| formula | symmetry | theory | remark | me* [m_e] |
|---|---|---|---|---|
| CdNaI₃ | C2/m | HSE06+D3(BJ) | doubtful | 0.80 |